{"formula": "Hf3Pd3Al2", "sg": "Cmcm, #63", "case": "(010) face", "xc": "r²SCAN", "surface energy [J/m²]": 1.66}